{"formula": "Ti2CoCu(010) surface", "sg": "P21/m", "case": "6.0 Å thick film", "xc": "LDA", "surface energy σ [J m⁻²]": 1.99}